Relaxed structures from a DFT study of an adatom of Ca on free-standing monolayer 2H-WS2

They can include metastable forms and reference structures, such as a clean host or a free molecule. Learned potentials proposed many of the starting structures, and made any amorphous part.

A slab (CaS72W36, charge +2), relaxed in r2SCAN+rVV10:
109
Lattice="19.0199 0 0 -9.5099 16.4717 0 0 0 19" pbc="T T F"
S -1.587 10.065 6.949
S 1.588 10.065 6.949
S 0 12.814 6.949
S 0 1.824 7.018
S 3.171 1.831 6.986
S 6.338 1.833 6.964
S 9.51 1.833 6.953
S 12.683 1.833 6.964
S 15.85 1.831 6.986
S -1.588 4.566 6.976
S 1.589 4.566 6.976
S 4.757 4.572 6.964
S 7.926 4.576 6.953
S 11.095 4.575 6.953
S 14.264 4.571 6.964
S -3.172 7.316 6.955
S 0.001 7.312 6.957
S 3.173 7.316 6.955
S 6.343 7.319 6.953
S 9.51 7.32 6.953
S 12.678 7.319 6.953
S -4.759 10.066 6.955
S 4.76 10.066 6.955
S 7.93 10.067 6.964
S 11.091 10.067 6.964
S -6.349 12.813 6.976
S -3.177 12.816 6.957
S 3.178 12.816 6.957
S 6.35 12.813 6.976
S 9.51 12.81 6.986
S -7.929 15.559 7.018
S -4.761 15.564 6.976
S -1.587 15.561 6.955
S 1.588 15.561 6.955
S 4.762 15.564 6.976
S 7.93 15.559 7.018
W 6.347 0.003 8.529
W 9.51 0.003 8.517
W 12.674 0.003 8.529
W 7.929 2.748 8.521
W 11.092 2.748 8.521
W 4.765 2.75 8.54
W 14.256 2.75 8.54
W 0.001 5.49 8.533
W 3.177 5.495 8.529
W 6.345 5.492 8.521
W 9.51 5.49 8.517
W 12.676 5.492 8.521
W 15.844 5.494 8.529
W -1.586 8.236 8.516
W 1.587 8.236 8.516
W 4.758 8.234 8.517
W 7.927 8.231 8.521
W 11.094 8.231 8.521
W 14.263 8.234 8.517
W -3.17 10.98 8.516
W 0 10.981 8.51
W 3.171 10.98 8.516
W 6.34 10.973 8.529
W 9.51 10.97 8.54
W 12.681 10.973 8.529
W -4.755 13.726 8.533
W -1.584 13.728 8.516
W 1.585 13.728 8.516
W 4.756 13.726 8.533
W 0 0 8.58
W 3.188 0.012 8.558
W 15.833 0.012 8.558
W 1.605 2.754 8.558
W 17.416 2.754 8.558
W 7.927 13.705 8.558
W 11.094 13.705 8.558
S 3.195 1.844 10.12
S 6.357 1.834 10.093
S 9.51 1.831 10.083
S 12.664 1.834 10.093
S 15.826 1.844 10.12
S 0 1.877 10.127
S -1.595 4.601 10.102
S 1.596 4.601 10.102
S 4.767 4.588 10.093
S 7.93 4.578 10.083
S 11.091 4.578 10.084
S 14.254 4.588 10.093
S -3.172 7.33 10.083
S 0.001 7.33 10.083
S 3.173 7.33 10.083
S 6.341 7.32 10.083
S 9.51 7.315 10.084
S 12.68 7.32 10.083
S 7.92 10.05 10.093
S 11.101 10.05 10.093
S -4.748 10.059 10.083
S -1.582 10.067 10.076
S 1.583 10.067 10.076
S 4.749 10.059 10.083
S -6.322 12.79 10.102
S -3.161 12.806 10.083
S 0 12.809 10.076
S 3.162 12.806 10.083
S 6.323 12.789 10.102
S 9.51 12.783 10.12
S -7.883 15.533 10.127
S 7.884 15.533 10.127
S -4.727 15.553 10.102
S -1.576 15.554 10.083
S 1.576 15.554 10.083
S 4.728 15.553 10.102
Ca 0 0 12.051

A slab (CaS72W36, charge +2), relaxed in r2SCAN+rVV10:
109
Lattice="19.0199 0 0 -9.5099 16.4717 0 0 0 19" pbc="T T F"
S 0.001 1.83 7.039
S 3.168 1.833 6.993
S 6.34 1.831 6.971
S 9.512 1.831 6.971
S 12.683 1.833 6.993
S 15.851 1.83 7.039
S -1.584 4.561 7.011
S 1.587 4.572 6.993
S 4.755 4.575 6.972
S 7.926 4.576 6.964
S 11.097 4.575 6.972
S 14.264 4.571 6.993
S -3.169 7.311 6.982
S 0.001 7.311 6.982
S 3.171 7.319 6.971
S 6.341 7.32 6.964
S 9.51 7.32 6.964
S 12.68 7.319 6.971
S -4.756 10.065 6.969
S -1.584 10.062 6.969
S 1.588 10.065 6.969
S 4.758 10.066 6.971
S 7.926 10.067 6.972
S 11.094 10.066 6.971
S -6.347 12.816 6.982
S -3.173 12.813 6.97
S 0.004 12.813 6.969
S 3.179 12.816 6.982
S 6.345 12.812 6.993
S 9.507 12.812 6.993
S -7.936 15.563 7.011
S -4.762 15.561 6.982
S -1.584 15.559 6.969
S 1.594 15.561 6.982
S 4.768 15.564 7.011
S 7.926 15.556 7.038
W 6.343 0.002 8.536
W 9.509 0.002 8.536
W 4.765 2.749 8.543
W 7.926 2.748 8.531
W 11.087 2.749 8.543
W 3.179 5.496 8.543
W 6.344 5.492 8.53
W 9.508 5.492 8.53
W 12.673 5.496 8.543
W -4.757 8.236 8.536
W -1.584 8.236 8.54
W 1.589 8.236 8.536
W 4.759 8.234 8.531
W 7.926 8.232 8.53
W 11.093 8.234 8.531
W -6.34 10.978 8.536
W -3.17 10.981 8.531
W 0.001 10.981 8.531
W 3.172 10.978 8.536
W 6.34 10.971 8.543
W 9.512 10.971 8.543
W -4.754 13.726 8.54
W -1.584 13.727 8.531
W 1.586 13.726 8.54
W 3.176 0.004 8.561
W 12.676 0.004 8.561
W -1.584 2.758 8.594
W 1.613 2.761 8.572
W 14.239 2.761 8.572
W 0.006 5.493 8.561
W 15.845 5.493 8.561
W 4.757 13.72 8.561
W 7.926 13.695 8.572
W 11.095 13.72 8.561
W -9.498 16.465 8.594
W 6.33 16.465 8.594
S 3.205 1.836 10.123
S 6.352 1.832 10.1
S 9.5 1.832 10.1
S 12.647 1.836 10.123
S 0.046 1.856 10.149
S 15.806 1.856 10.149
S -1.584 4.606 10.137
S 1.608 4.602 10.123
S 4.769 4.583 10.103
S 7.926 4.578 10.094
S 11.082 4.583 10.103
S 14.244 4.602 10.123
S -3.173 7.335 10.108
S 0.005 7.335 10.108
S 3.178 7.329 10.1
S 6.343 7.319 10.094
S 9.508 7.319 10.094
S 12.674 7.329 10.1
S -4.753 10.067 10.097
S -1.584 10.07 10.096
S 1.584 10.067 10.097
S 4.752 10.056 10.1
S 7.926 10.05 10.103
S 11.1 10.056 10.1
S -6.329 12.8 10.108
S -3.165 12.809 10.097
S -0.003 12.809 10.096
S 3.16 12.8 10.108
S 6.329 12.779 10.123
S 9.523 12.779 10.123
S -7.898 15.541 10.137
S 4.73 15.541 10.137
S 7.926 15.504 10.149
S -4.739 15.553 10.108
S -1.584 15.555 10.097
S 1.571 15.553 10.108
Ca 17.437 0.915 12.036

A slab (CaS72W36, net moment 2 μB), relaxed in r2SCAN+rVV10:
109
Lattice="19.0199 0 0 -9.5099 16.4717 0 0 0 19" pbc="T T F"
S -0.001 1.823 6.94
S 3.173 1.831 6.916
S 6.341 1.832 6.907
S 9.509 1.831 6.902
S 12.677 1.832 6.907
S 15.845 1.832 6.915
S -1.589 4.569 6.914
S 1.588 4.569 6.914
S 4.757 4.575 6.907
S 7.925 4.575 6.902
S 11.094 4.575 6.902
S 14.261 4.576 6.907
S -3.171 7.319 6.903
S -0.001 7.317 6.905
S 3.17 7.319 6.902
S 6.341 7.318 6.902
S 9.509 7.319 6.902
S 12.677 7.319 6.902
S -4.757 10.065 6.903
S -1.587 10.065 6.901
S 1.585 10.065 6.901
S 4.756 10.065 6.902
S 7.926 10.062 6.906
S 11.094 10.062 6.907
S -6.347 12.81 6.914
S -3.173 12.812 6.906
S -0.001 12.812 6.901
S 3.172 12.812 6.905
S 6.346 12.81 6.913
S 9.51 12.806 6.915
S -7.931 15.559 6.94
S -4.758 15.562 6.914
S -1.586 15.557 6.903
S 1.585 15.557 6.902
S 4.757 15.562 6.913
S 7.93 15.559 6.94
W -0.001 -0.001 8.506
W 3.183 0.013 8.482
W 6.346 0.001 8.468
W 9.509 0.001 8.463
W 12.673 0.001 8.468
W 15.836 0.013 8.481
W 1.603 2.75 8.482
W 4.762 2.749 8.472
W 7.928 2.747 8.465
W 11.091 2.747 8.464
W 14.256 2.749 8.472
W 17.416 2.749 8.482
W -0.001 5.49 8.471
W 3.174 5.494 8.468
W 6.343 5.491 8.464
W 9.509 5.49 8.463
W 12.675 5.491 8.465
W 15.844 5.494 8.468
W -1.587 8.236 8.463
W 1.585 8.236 8.463
W 4.756 8.234 8.463
W 7.925 8.23 8.464
W 11.093 8.231 8.465
W 14.263 8.234 8.463
W -3.171 10.979 8.463
W -0.001 10.98 8.461
W 3.169 10.979 8.462
W 6.338 10.974 8.467
W 9.509 10.971 8.472
W 12.68 10.974 8.468
W -4.756 13.725 8.471
W -1.584 13.726 8.463
W 1.583 13.726 8.463
W 4.754 13.725 8.47
W 7.929 13.706 8.481
W 11.089 13.706 8.482
S 3.187 1.84 10.048
S 6.35 1.832 10.029
S 9.509 1.831 10.026
S 12.668 1.832 10.029
S 15.831 1.84 10.048
S 0 1.871 10.047
S -1.594 4.59 10.034
S 1.593 4.59 10.034
S 4.762 4.583 10.029
S 7.927 4.576 10.026
S 11.092 4.576 10.026
S 14.256 4.583 10.029
S -3.172 7.325 10.026
S -0.001 7.325 10.025
S 3.171 7.325 10.025
S 6.34 7.319 10.025
S 9.509 7.317 10.026
S 12.678 7.319 10.026
S -4.752 10.062 10.026
S -1.585 10.066 10.023
S 1.584 10.066 10.022
S 4.751 10.062 10.025
S 7.921 10.054 10.029
S 11.097 10.054 10.029
S -6.331 12.796 10.034
S -3.166 12.808 10.025
S 0 12.81 10.022
S 3.165 12.808 10.024
S 6.33 12.796 10.033
S 9.509 12.789 10.048
S -7.89 15.535 10.047
S 7.888 15.534 10.046
S -4.738 15.555 10.034
S -1.581 15.554 10.026
S 1.58 15.554 10.025
S 4.737 15.555 10.033
Ca 19.018 -0.002 12.099

A slab (CaS72W36), relaxed in r2SCAN+rVV10:
109
Lattice="19.0199 0 0 -9.5099 16.4717 0 0 0 19" pbc="T T F"
S -0.002 1.807 6.942
S 3.17 1.829 6.908
S 6.338 1.835 6.904
S 9.51 1.83 6.892
S 12.682 1.835 6.905
S 15.849 1.829 6.91
S -1.586 4.557 6.918
S 1.584 4.557 6.918
S 4.758 4.57 6.903
S 7.925 4.575 6.893
S 11.094 4.575 6.894
S 14.26 4.57 6.905
S -3.171 7.316 6.899
S -0.001 7.311 6.899
S 3.169 7.316 6.898
S 6.34 7.32 6.892
S 9.51 7.319 6.894
S 12.679 7.32 6.893
S -4.759 10.067 6.899
S -1.587 10.064 6.895
S 1.586 10.064 6.895
S 4.758 10.067 6.898
S 7.931 10.064 6.905
S 11.088 10.064 6.905
S -6.355 12.818 6.919
S -3.178 12.815 6.9
S -0.001 12.812 6.895
S 3.177 12.815 6.9
S 6.355 12.819 6.919
S 9.509 12.81 6.91
S -7.945 15.566 6.942
S -4.771 15.565 6.919
S -1.589 15.558 6.899
S 1.587 15.558 6.899
S 4.769 15.565 6.919
S 7.943 15.566 6.941
W 3.167 0.026 8.487
W 6.344 0.004 8.466
W 9.509 0.004 8.459
W 12.675 0.004 8.467
W 15.852 0.025 8.489
W 1.606 2.729 8.487
W 4.753 2.743 8.47
W 7.933 2.748 8.459
W 11.085 2.748 8.46
W 14.266 2.743 8.472
W 17.412 2.73 8.489
W -0.001 5.489 8.474
W 3.175 5.491 8.465
W 6.347 5.496 8.459
W 9.509 5.49 8.457
W 12.672 5.496 8.46
W 15.843 5.491 8.467
W -1.583 8.234 8.459
W 1.582 8.234 8.459
W 4.758 8.232 8.458
W 7.923 8.225 8.46
W 11.096 8.225 8.46
W 14.26 8.232 8.459
W -3.17 10.983 8.46
W -0.001 10.98 8.456
W 3.169 10.983 8.459
W 6.341 10.974 8.466
W 9.509 10.982 8.472
W 12.677 10.974 8.467
W -4.756 13.726 8.474
W -1.588 13.724 8.459
W 1.586 13.724 8.459
W 4.755 13.726 8.475
W 7.948 13.714 8.489
W 11.071 13.713 8.489
W 9.508 16.47 8.532
S 6.351 1.836 10.027
S 9.509 1.83 10.026
S 12.667 1.836 10.028
S -1.592 4.587 10.036
S 1.592 4.586 10.034
S 4.766 4.581 10.027
S 7.928 4.577 10.021
S 11.09 4.577 10.022
S 14.253 4.581 10.028
S -3.172 7.324 10.023
S 0 7.325 10.026
S 3.171 7.323 10.022
S 6.339 7.319 10.026
S 9.509 7.315 10.022
S 12.679 7.32 10.027
S -4.753 10.062 10.023
S -1.585 10.066 10.02
S 1.583 10.065 10.02
S 4.751 10.061 10.022
S 7.924 10.051 10.028
S 11.094 10.051 10.028
S -6.334 12.798 10.036
S -3.166 12.808 10.026
S -0.001 12.809 10.02
S 3.165 12.808 10.026
S 6.333 12.798 10.036
S -4.742 15.557 10.035
S -1.582 15.555 10.023
S 1.58 15.555 10.023
S 4.741 15.556 10.036
S 3.192 1.842 10.069
S 15.828 1.841 10.07
S 0 1.872 10.081
S 9.509 12.785 10.07
S -7.89 15.534 10.082
S 7.888 15.535 10.082
Ca 9.506 16.47 12.108

A slab (CaS72W36, net moment 2 μB), relaxed in r2SCAN+rVV10:
109
Lattice="19.0199 0 0 -9.5099 16.4717 0 0 0 19" pbc="T T F"
S 0.001 1.83 6.937
S 3.173 1.833 6.909
S 6.342 1.829 6.901
S 9.51 1.83 6.901
S 12.677 1.833 6.91
S 15.85 1.828 6.935
S -1.585 4.57 6.923
S 1.59 4.576 6.909
S 4.758 4.576 6.902
S 7.925 4.576 6.897
S 11.093 4.575 6.901
S 14.262 4.578 6.909
S -3.17 7.315 6.909
S 0.001 7.317 6.909
S 3.17 7.322 6.901
S 6.341 7.32 6.896
S 9.511 7.321 6.897
S 12.68 7.322 6.901
S -4.754 10.066 6.903
S -1.585 10.065 6.904
S 1.585 10.066 6.902
S 4.755 10.065 6.9
S 7.925 10.064 6.9
S 11.096 10.065 6.901
S -6.344 12.814 6.909
S -3.171 12.811 6.904
S 0.002 12.812 6.904
S 3.173 12.813 6.909
S 6.341 12.806 6.91
S 9.511 12.807 6.909
S -7.929 15.559 6.924
S -4.758 15.559 6.91
S -1.585 15.556 6.903
S 1.589 15.558 6.909
S 4.761 15.559 6.922
S 7.924 15.557 6.935
W 3.174 0.006 8.477
W 6.343 0.001 8.465
W 9.508 0.002 8.465
W 12.678 0.002 8.476
W 4.763 2.748 8.465
W 7.926 2.747 8.46
W 11.087 2.749 8.465
W -1.587 2.755 8.493
W 1.608 2.758 8.473
W 14.247 2.758 8.473
W 0.008 5.49 8.476
W 3.176 5.496 8.465
W 6.344 5.492 8.459
W 9.508 5.491 8.459
W 12.674 5.495 8.465
W 15.844 5.491 8.476
W -4.756 8.237 8.465
W -1.585 8.237 8.467
W 1.587 8.237 8.464
W 4.757 8.234 8.46
W 7.925 8.233 8.459
W 11.093 8.234 8.46
W -6.339 10.979 8.465
W -3.169 10.981 8.464
W 0.001 10.981 8.464
W 3.171 10.978 8.464
W 6.339 10.971 8.465
W 9.51 10.973 8.465
W -4.754 13.725 8.468
W -1.584 13.726 8.464
W 1.585 13.726 8.467
W 4.756 13.723 8.476
W 7.928 13.703 8.472
W 11.093 13.721 8.476
W -9.502 16.465 8.493
W 6.331 16.465 8.493
S 0.029 1.847 10.043
S 3.191 1.838 10.036
S 6.347 1.831 10.025
S 9.505 1.832 10.025
S 12.66 1.837 10.033
S 15.822 1.844 10.047
S -1.584 4.595 10.046
S 1.602 4.589 10.035
S 4.765 4.581 10.023
S 7.925 4.578 10.021
S 11.087 4.579 10.024
S 14.25 4.591 10.035
S -3.173 7.326 10.029
S 0.004 7.328 10.028
S 3.174 7.326 10.025
S 6.342 7.319 10.021
S 9.509 7.32 10.021
S 12.675 7.325 10.024
S -4.754 10.066 10.025
S -1.585 10.068 10.026
S 1.585 10.066 10.025
S 4.755 10.06 10.025
S 7.925 10.056 10.024
S 11.097 10.059 10.024
S -6.336 12.805 10.029
S -3.168 12.81 10.026
S -0.001 12.81 10.026
S 3.166 12.805 10.028
S 6.336 12.79 10.033
S 9.516 12.79 10.035
S -7.907 15.546 10.046
S 4.739 15.546 10.047
S 7.923 15.524 10.046
S -4.747 15.556 10.029
S -1.585 15.556 10.025
S 1.578 15.555 10.029
Ca 17.442 0.917 12.104

A slab (CaS72W36, charge +1, net moment 1 μB), relaxed in r2SCAN+rVV10:
109
Lattice="19.0199 0 0 -9.5099 16.4717 0 0 0 19" pbc="T T F"
S 0.001 1.817 6.937
S 3.172 1.83 6.912
S 6.34 1.833 6.9
S 9.51 1.831 6.894
S 12.681 1.833 6.899
S 15.85 1.832 6.911
S -1.587 4.566 6.91
S 1.587 4.565 6.91
S 4.758 4.572 6.9
S 7.926 4.575 6.894
S 11.094 4.575 6.894
S 14.262 4.574 6.9
S -3.171 7.318 6.897
S 0 7.314 6.899
S 3.171 7.317 6.896
S 6.341 7.319 6.894
S 9.509 7.318 6.894
S 12.678 7.32 6.895
S -4.758 10.066 6.897
S -1.587 10.065 6.895
S 1.586 10.065 6.894
S 4.757 10.065 6.896
S 7.928 10.063 6.9
S 11.091 10.063 6.9
S -6.349 12.813 6.91
S -3.176 12.814 6.899
S 0 12.812 6.894
S 3.175 12.814 6.898
S 6.35 12.813 6.908
S 9.51 12.808 6.912
S -7.936 15.562 6.937
S -4.762 15.563 6.91
S -1.587 15.558 6.897
S 1.587 15.558 6.895
S 4.763 15.563 6.908
S 7.937 15.562 6.935
W 0 -0.001 8.512
W 3.178 0.012 8.483
W 6.344 0.003 8.465
W 9.51 0.001 8.458
W 12.676 0.004 8.463
W 15.843 0.013 8.481
W 1.601 2.744 8.483
W 4.762 2.748 8.469
W 7.928 2.746 8.46
W 11.092 2.747 8.459
W 14.259 2.749 8.468
W 17.421 2.745 8.483
W 0 5.488 8.469
W 3.176 5.492 8.465
W 6.343 5.491 8.46
W 9.51 5.489 8.458
W 12.676 5.492 8.46
W 15.844 5.492 8.465
W -1.586 8.235 8.459
W 1.586 8.235 8.459
W 4.757 8.234 8.458
W 7.925 8.231 8.46
W 11.094 8.231 8.46
W 14.263 8.234 8.459
W -3.171 10.981 8.459
W 0 10.981 8.457
W 3.171 10.981 8.458
W 6.341 10.975 8.464
W 9.509 10.972 8.469
W 12.678 10.974 8.465
W -4.757 13.727 8.469
W -1.585 13.727 8.459
W 1.586 13.727 8.458
W 4.757 13.727 8.467
W 7.932 13.713 8.481
W 11.088 13.712 8.483
S 6.351 1.834 10.028
S 9.511 1.83 10.023
S 12.67 1.834 10.027
S -1.593 4.591 10.034
S 1.592 4.59 10.034
S 4.764 4.582 10.028
S 7.928 4.576 10.023
S 11.092 4.576 10.022
S 14.256 4.582 10.028
S -3.172 7.325 10.024
S 0 7.325 10.024
S 3.172 7.324 10.023
S 6.34 7.319 10.023
S 9.509 7.316 10.023
S 12.678 7.319 10.024
S -4.753 10.062 10.024
S -1.584 10.066 10.021
S 1.585 10.066 10.02
S 4.752 10.062 10.023
S 7.923 10.054 10.028
S 11.095 10.053 10.029
S -6.331 12.796 10.035
S -3.167 12.809 10.024
S 0.001 12.811 10.02
S 3.167 12.809 10.023
S 6.331 12.797 10.033
S -4.738 15.555 10.034
S -1.58 15.556 10.023
S 1.581 15.556 10.023
S 4.739 15.555 10.032
S 3.19 1.841 10.052
S 15.831 1.841 10.051
S 0 1.869 10.063
S 9.509 12.788 10.051
S -7.891 15.535 10.061
S 7.891 15.536 10.06
Ca 9.51 16.466 12.106

A slab (CaS72W36, charge +1, net moment 1 μB), relaxed in r2SCAN+rVV10:
109
Lattice="19.0199 0 0 -9.5099 16.4717 0 0 0 19" pbc="T T F"
S 3.172 1.827 7.031
S 6.342 1.829 7.012
S 9.515 1.829 7.013
S 12.691 1.834 7.038
S 1.584 4.579 7.03
S 4.756 4.576 7.008
S 7.927 4.575 7.004
S 11.099 4.576 7.017
S 14.264 4.575 7.04
S -3.17 7.31 7.031
S -0.005 7.308 7.029
S 3.17 7.323 7.011
S 6.342 7.322 7.004
S 9.513 7.322 7.008
S 12.683 7.321 7.021
S -4.756 10.065 7.021
S -1.587 10.061 7.02
S 1.584 10.064 7.015
S 4.757 10.07 7.012
S 7.928 10.067 7.016
S 11.098 10.067 7.02
S -6.349 12.817 7.031
S -3.176 12.812 7.021
S 0.002 12.812 7.016
S 3.177 12.816 7.025
S 6.349 12.817 7.036
S 9.511 12.808 7.038
S -4.769 15.559 7.03
S -1.587 15.556 7.016
S 1.593 15.56 7.025
S 0.018 1.842 7.056
S 15.857 1.829 7.091
S -1.589 4.538 7.074
S -7.962 15.573 7.077
S 4.768 15.564 7.053
S 7.928 15.561 7.09
W 3.172 0.006 8.607
W 6.339 0.002 8.581
W 9.507 0.001 8.579
W 12.677 0.001 8.605
W -0.018 0.055 8.647
W -1.547 2.71 8.647
W 7.928 2.748 8.571
W 11.089 2.747 8.585
W 1.619 2.765 8.607
W 4.767 2.75 8.58
W 14.243 2.769 8.616
W 0.006 5.49 8.607
W 3.181 5.498 8.58
W 6.344 5.493 8.568
W 9.506 5.493 8.572
W 12.673 5.497 8.59
W 15.836 5.496 8.609
W -4.754 8.237 8.588
W -1.585 8.234 8.59
W 1.587 8.234 8.58
W 4.76 8.236 8.57
W 7.926 8.231 8.572
W 11.094 8.234 8.579
W -6.338 10.981 8.588
W -3.171 10.98 8.583
W -0.001 10.981 8.578
W 3.17 10.978 8.578
W 6.339 10.974 8.584
W 9.512 10.97 8.589
W -4.757 13.727 8.591
W -1.585 13.725 8.579
W 1.584 13.725 8.584
W 4.755 13.722 8.604
W 7.936 13.692 8.614
W 11.091 13.709 8.609
W 6.32 16.458 8.645
S 6.352 1.834 10.139
S 9.501 1.831 10.141
S 4.77 4.584 10.14
S 7.924 4.578 10.133
S 11.081 4.582 10.145
S 3.18 7.329 10.139
S 6.342 7.318 10.133
S 9.506 7.318 10.137
S 12.673 7.329 10.148
S 7.924 10.049 10.144
S -4.753 10.067 10.15
S -1.584 10.069 10.145
S 1.585 10.065 10.14
S 4.752 10.058 10.14
S 11.099 10.055 10.148
S -3.167 12.81 10.146
S -0.003 12.809 10.143
S -1.586 15.556 10.141
S 3.21 1.839 10.162
S 12.651 1.835 10.165
S 15.779 1.844 10.22
S 0.11 1.898 10.237
S -1.581 4.582 10.178
S 1.613 4.606 10.162
S 14.241 4.604 10.173
S -3.172 7.334 10.161
S 0.005 7.331 10.154
S -6.33 12.803 10.161
S 3.16 12.799 10.15
S 6.331 12.782 10.163
S 9.522 12.774 10.172
S 4.722 15.537 10.184
S 7.899 15.482 10.222
S -7.922 15.557 10.176
S -4.745 15.556 10.154
S 1.57 15.553 10.151
Ca 17.516 0.953 11.996

A slab (CaS72W36, charge +1, net moment 1 μB), relaxed in r2SCAN+rVV10:
109
Lattice="19.0199 0 0 -9.5099 16.4717 0 0 0 19" pbc="T T F"
S 3.164 1.831 7.027
S 6.337 1.829 7.012
S 9.51 1.83 7.012
S 12.681 1.834 7.027
S -1.584 4.599 7.01
S 1.582 4.572 7.026
S 4.752 4.574 7.013
S 7.924 4.574 7.005
S 11.096 4.576 7.012
S 14.266 4.58 7.025
S -3.169 7.321 7.021
S 0.001 7.321 7.021
S 3.168 7.319 7.012
S 6.339 7.317 7.005
S 9.51 7.318 7.006
S 12.682 7.322 7.011
S -4.752 10.069 7.01
S -1.583 10.068 7.012
S 1.588 10.069 7.011
S 4.754 10.062 7.011
S 7.926 10.063 7.011
S 11.098 10.064 7.011
S -6.342 12.813 7.022
S -3.169 12.814 7.013
S 0.005 12.815 7.014
S 3.178 12.815 7.023
S 6.341 12.803 7.026
S 9.515 12.803 7.025
S -7.917 15.551 7.023
S -4.758 15.559 7.022
S -1.583 15.559 7.012
S 1.593 15.561 7.023
S 4.768 15.563 7.043
S -0.019 1.818 7.079
S 15.848 1.825 7.066
S 7.921 15.541 7.06
W 3.173 -0.001 8.595
W 6.344 0 8.577
W 9.509 0.002 8.578
W 12.679 0.003 8.596
W 4.759 2.747 8.581
W 7.924 2.748 8.572
W -1.609 2.836 8.602
W 1.606 2.759 8.599
W 11.086 2.751 8.58
W 14.238 2.766 8.598
W -3.162 5.497 8.593
W -0.002 5.496 8.593
W 3.172 5.493 8.58
W 6.342 5.49 8.57
W 9.507 5.489 8.57
W 12.676 5.497 8.579
W -4.755 8.243 8.576
W -1.584 8.243 8.579
W 1.587 8.242 8.576
W 4.757 8.231 8.572
W 7.924 8.231 8.57
W 11.094 8.233 8.571
W -6.336 10.976 8.577
W -3.168 10.983 8.574
W 0.003 10.982 8.574
W 3.172 10.977 8.577
W 6.339 10.965 8.58
W 9.514 10.967 8.579
W -7.919 13.728 8.595
W -4.751 13.726 8.58
W -1.583 13.73 8.575
W 1.587 13.727 8.581
W 4.757 13.724 8.596
W 7.928 13.686 8.598
W 9.542 16.406 8.609
W 6.339 16.45 8.617
S 6.346 1.831 10.139
S 9.501 1.832 10.139
S 4.763 4.58 10.139
S 7.924 4.577 10.134
S 11.086 4.583 10.139
S -3.172 7.336 10.143
S 0.005 7.336 10.143
S 3.173 7.326 10.138
S 6.341 7.317 10.134
S 9.508 7.318 10.132
S 12.677 7.329 10.137
S -4.751 10.069 10.139
S -1.583 10.073 10.139
S 1.586 10.069 10.139
S 4.752 10.054 10.139
S 7.927 10.05 10.139
S 11.101 10.055 10.138
S -6.33 12.801 10.144
S -3.164 12.811 10.139
S -0.001 12.811 10.138
S 3.165 12.803 10.146
S -4.741 15.554 10.145
S -1.583 15.557 10.14
S 1.576 15.556 10.146
S 0.022 1.847 10.154
S 3.191 1.835 10.154
S 12.654 1.839 10.154
S 15.806 1.865 10.165
S -1.582 4.627 10.191
S 1.598 4.594 10.154
S 14.249 4.603 10.154
S 6.331 12.777 10.153
S 9.526 12.776 10.153
S -7.89 15.538 10.182
S 4.739 15.546 10.168
S 7.931 15.483 10.168
Ca 17.431 0.918 11.995

A slab (CaS72W36, charge +2), relaxed in HSE06:
109
Lattice="18.9535 0 0 -9.4768 16.4142 0 0 0 19" pbc="T T F"
S 0 1.818 7.02
S 3.16 1.824 6.989
S 6.316 1.826 6.967
S 9.477 1.826 6.956
S 12.638 1.826 6.967
S 15.794 1.824 6.988
S -1.582 4.55 6.979
S 1.583 4.55 6.979
S 4.74 4.556 6.967
S 7.898 4.559 6.956
S 11.056 4.56 6.956
S 14.214 4.556 6.967
S -3.161 7.292 6.958
S 0 7.287 6.961
S 3.161 7.292 6.958
S 6.32 7.294 6.956
S 9.477 7.295 6.956
S 12.634 7.294 6.956
S -4.742 10.031 6.958
S -1.581 10.03 6.953
S 1.582 10.03 6.953
S 4.743 10.031 6.958
S 7.901 10.032 6.967
S 11.053 10.032 6.967
S -6.327 12.769 6.979
S -3.166 12.771 6.961
S 0 12.769 6.953
S 3.166 12.771 6.961
S 6.327 12.768 6.979
S 9.477 12.766 6.989
S -7.902 15.505 7.02
S -4.745 15.509 6.979
S -1.581 15.506 6.958
S 1.582 15.506 6.958
S 4.745 15.509 6.979
S 7.902 15.505 7.02
W 6.325 0.003 8.527
W 9.477 0.002 8.516
W 12.629 0.003 8.527
W 4.747 2.741 8.538
W 7.901 2.738 8.519
W 11.053 2.738 8.519
W 14.206 2.741 8.538
W 0 5.471 8.532
W 3.165 5.476 8.527
W 6.322 5.473 8.519
W 9.477 5.471 8.515
W 12.632 5.473 8.519
W 15.789 5.476 8.527
W -1.58 8.207 8.515
W 1.581 8.207 8.515
W 4.741 8.206 8.516
W 7.898 8.203 8.519
W 11.056 8.203 8.519
W 14.213 8.206 8.516
W -3.159 10.942 8.515
W 0 10.943 8.511
W 3.16 10.942 8.515
W 6.317 10.935 8.527
W 9.477 10.932 8.538
W 12.637 10.935 8.527
W -4.738 13.678 8.532
W -1.579 13.679 8.515
W 1.579 13.679 8.515
W 4.738 13.678 8.532
W 0 0 8.579
W 3.176 0.012 8.557
W 15.777 0.012 8.556
W 1.598 2.745 8.556
W 17.356 2.745 8.556
W 7.899 13.658 8.556
W 11.055 13.658 8.557
S 3.184 1.838 10.113
S 6.335 1.827 10.087
S 9.477 1.825 10.077
S 12.619 1.827 10.087
S 15.77 1.838 10.113
S 0 1.871 10.12
S -1.59 4.586 10.096
S 1.59 4.586 10.096
S 4.75 4.572 10.087
S 7.902 4.562 10.077
S 11.052 4.562 10.077
S 14.204 4.572 10.086
S -3.161 7.304 10.078
S 0 7.305 10.078
S 3.161 7.304 10.078
S 6.319 7.295 10.077
S 9.477 7.29 10.077
S 12.635 7.295 10.077
S -4.731 10.024 10.078
S -1.577 10.032 10.072
S 1.578 10.032 10.072
S 4.732 10.024 10.078
S 7.892 10.015 10.087
S 11.062 10.015 10.087
S -6.3 12.745 10.096
S 6.3 12.745 10.096
S 9.477 12.738 10.113
S -3.15 12.761 10.078
S 0 12.764 10.072
S 3.15 12.762 10.078
S -7.856 15.478 10.12
S -4.71 15.498 10.096
S -1.57 15.5 10.078
S 1.571 15.5 10.078
S 4.711 15.498 10.096
S 7.856 15.478 10.12
Ca 0 0 12.047
